DFT results

crystal & case & method & remark & result \\
\hline
substitutional Ti on Ni sites at the (111) twin boundary of MnP-type NiSi & 1.14 nm² per solute atom & RPBE & not checked against measurements; may depend strongly on the coverage; the cut leaves faces that lie above the crystal's plain ones & solute-induced change in the work of separation per solute atom in the Rice-Wang model, lowest-energy site on either fracture surface (negative = embrittling) -0.23 eV \\
HfO2/SiO2 on Si(001) & Hf atom (bonded to 5 O at 1.96 to 2.18 Å; 0.7 Å into the amorphous SiO2 from the SiO2/HfO2 interface nearest the channel's upper face) in a stack & r2SCAN ΔSCF on HSE06 geometries & atoms' shifts narrowly missed their lab check; one small model of the interface; a final state kept from drawing electrons into an empty level; the frozen core made Hf's shifts 21% too large in test molecules; includes this model's interface dipole & Hf 4f core-level shift with respect to the mean binding energy in the a-HfO$_{2}$ interior 0.65 eV \\
the aqueous cleavage of the Ge-Ge bond of Ge(SiH3)2(OH)-GeH3 (a cluster model of SiGe) by HF2⁻ & 3 further explicit waters, etchant at 1 mol/L, direct path with no adduct & ωB97M-V/SMD//B3LYP-D4 & this method missed its lab check; the vibrations don't confirm a saddle & Gibbs energy at 25 °C of transition state 1 (Ge–F formation with Ge–Ge scission) with respect to the infinitely separated reactants 124.5 kJ/mol \\
H-terminated diamond(100)-(2×1), one H per dimer atom, after adsorption of 1.0 HF per nm² & in-plane supercell area: 1.01 nm2 & HSE06//r2SCAN+rVV10 & a rebuilt layer, which a real surface needn't reach; r2SCAN+rVV10 missed its lab check on level shifts & shift of the vacuum level from the unmodified surface, relative to the potential deep in the slab 0.26 eV \\
zircon-type HfSiO$_{4}$ & manganese at the hafnium position (Mn$_{Hf}$), net magnetization 3 μB (q = 0), 4 μB (q = -1) & DD-r2SCAN & - & acceptor level (0/1-) above E$_{v}$ 1.67 eV; acceptor level (0/1-) below E$_{c}$ 6.91 eV \\
polar Pca2₁ orthorhombic Hf$_{0.5}$Zr$_{0.5}$O$_{2}$ & (101) film with ε$_{xx}$ = ε$_{yy}$ = -1% in the film plane, one Hf$_{16}$Zr$_{16}$O$_{64}$ SQS supercell, homogeneous reversal, former spacer layers carrying the polarization afterwards and former polar layers acting as spacers & r2SCAN+rVV10 & - & mean anion shift relative to the cation sublattice 0.590 angstrom; average dynamical charge per anion along the switching path -1.97 e \\
amorphous Ga-Zn oxide (Ga:Zn = 1:1) & Ga atom (with a share of the trapped electrons; neighbours O at 1.96, 1.97 and 1.97 Å; nearest metal Zn at 2.41 Å; 2.56 Å from the defect) at interstitial H (charge -1; as a hydroxyl; nearest metals Zn at 2.4 Å, Ga at 2.5 Å, Ga at 2.6 Å, Zn at 2.7 Å and Ga at 3.0 Å) & HSE06 ΔSCF on r2SCAN geometries & not checked against measurements; a learned potential made the glass; metals trap two of the electrons; includes a lasting rearrangement of the glass; without the cell's charged background, about 0.2 eV higher per unit of positive charge & Ga 2p XPS binding energy shift vs. the mean over Ga atoms in the defect-free film -0.16 eV \\
otherwise bare GaN(10-10) surface under +1.5% biaxial strain & reaction H* + H* → H2(g) (recombinative desorption) at two bonded surface atoms (Ga-H and N-H), 1.35 nm² simulation cell & rev-vdW-DF2//r2SCAN+rVV10 & r2SCAN+rVV10 missed its lab check on barriers & ΔE‡ 2.35 eV; reverse activation energy from the adsorbed products 0.73 eV \\
threefold-coordinated As with a dangling bond (bonded to one Al, one Ga and one In) near the interface of Al$_{2}$O$_{3}$ on As-terminated (001) In$_{0.5}$Ga$_{0.5}$As & 1.1 Å into the In0.5Ga0.5As from interface 1, the upper As-terminated (001) face of In0.5Ga0.5As against Al2O3, total charge 0, reaction: among the atoms of As-H + HF, a step that breaks As-H, Al-O and F-H and forms As-As, O-Al, O-Al, Al-O, Al-O and H-H & RPBE & one path at one site in one model; an end point may not be fully relaxed; may include a change elsewhere in the stack; not checked against measurements & energy of the reaction's starting structure, taking the isolated uncharged passivated site plus HF in vacuum as zero 0.92 eV; final-state energy minus the summed energies of the separate neutral passivated site and gas-phase HF molecule -0.69 eV \\
MFM capacitor at 0 V (ferroelectric: Pca21 Hf$_{0.5}$Zr$_{0.5}$O$_{2}$ (001), both electrodes: Si-terminated CoSi$_{2}$ (001)) & 8 cation planes thick, ordered alloy, fluorite-type CoSi2 strained to fit the film, abrupt single-domain model, polarization counted from cubic fluorite, with 1/2 N added for each outermost cation at its top interface, polarized away from the top interface, planes counted from the interface that the polarization points away from & r2SCAN+rVV10 & not checked against measurements; the electrode is strained by up to 5.1% & PDOS of cation plane 1 at the Fermi level 0.023 per eV per cation; PDOS of cation plane 2 at the Fermi level 0.0019 per eV per cation; PDOS of cation plane 3 at the Fermi level 0.00011 per eV per cation; PDOS of cation plane 4 at the Fermi level 1.6e-05 per eV per cation; PDOS of cation plane 5 at the Fermi level 4e-05 per eV per cation; PDOS of cation plane 6 at the Fermi level 0.00055 per eV per cation \\
amorphous InGaZnO$_{4}$ quenched at 270 K/ps & Ga atom (bonded to 4 O; 3.90 Å from the defect) at an O vacancy (charge +2; the missing O was bonded to 1 In and 2 Ga; nearest metals Ga at 2.0 Å, In at 2.1 Å, In at 2.8 Å, Ga at 3.0 Å and Ga at 3.1 Å) & LAK on r2SCAN geometries & such values missed their lab check; a learned potential made the glass & NQCC C_Q for Ga-71 9.2 MHz \\
silanol-terminated SiO$_{2}$(101) in the α-cristobalite structure, α$_{OH}$ = 4.9 OH/nm² (single silanols only) & reaction O-Hf(C5H5)2Me* + H2O → O-Hf(C5H5)2(OH)* + CH4 (co-reactant's ligand exchange; following O-H* + HfCp2Me2 → O-Hf(C5H5)2Me* + CH4; the grafted Hf is bonded to one O of the surface), 1.63 nm² simulation cell & transition-state theory on RPBE//r2SCAN+rVV10 & r2SCAN+rVV10 missed its lab check on barriers; the saddle may be that of another motion & log10 of the number of barrier crossings per second per free site from the gas at 1 Torr, 100 °C -9.3; log10 of the number of barrier crossings per second per free site from the gas at 1 Torr, 200 °C -6.9; log10 of the number of barrier crossings per second per free site from the gas at 1 Torr, 300 °C -5.3; log10 of the number of barrier crossings per second per free site from the gas at 1 Torr, 400 °C -4.2; lg(k/s⁻¹), adsorbed state → TS, at 100 °C -1.5; lg(k/s⁻¹), adsorbed state → TS, at 200 °C 1.6 \\
polar Pca2_1 Hf$_{0.5}$Zr$_{0.5}$O$_{2}$(111) slab between the (0001) faces of two rhenium electrodes shorted together & d = 6 cation planes, ordered cation sublattice, hcp Re strained to be commensurate with the film, one domain, abrupt junctions, P referred to the cubic fluorite parent phase & PBEsol on r2SCAN+rVV10 geometries & not checked against measurements & E$_{⊥}$ in the film (normal to the film plane, negative if opposing P) 1.0 MV/cm \\
the third transition state in the aqueous cleavage of the Ta-O bond of TaO(OH)2-OTaO(OH)2 (a cluster model of Ta2O5) by F⁻ & 6 further explicit waters, etchant at 1 mol/L, a path on which the metal first binds the new group; at this point: Ta-O breaks & ωB97M-V/SMD//B3LYP-D4 & - & net atomic charge of the tantalum centre from intrinsic atomic orbitals 1.97 e; IAO charge on the leaving O -0.82 e \\
the reaction HCOOH* → CHOH* + O* on Mo(321) precovered with 5.4 I per nm² & 1.11 nm² cell & harmonic transition-state theory on RPBE//rev-vdW-DF2 & the layer rearranges into a higher form than its reference, and a lower one may exist; the reactant is unbound in this method, so this means little & log10 of the forward rate constant in s⁻¹ at 200 °C 10.4; log10 of the forward rate constant in s⁻¹ at 300 °C 10.9; log10 of the forward rate constant in s⁻¹ at 400 °C 11.2 \\
SiCl$_{2}$* → SiCl* + Cl* on Si-terminated Mo$_{3}$Si(110) with 14.8 Si/nm² preadsorbed & periodic surface cell of 1.35 square nanometres & harmonic transition-state theory on r2SCAN+rVV10//rev-vdW-DF2 & the same calculation in rev-vdW-DF2 missed its lab check on clean surfaces' barriers; the layer has a lower arrangement that the search missed & log₁₀ of the surface reaction probability per collision from the gas phase at 300 °C 0.0 \\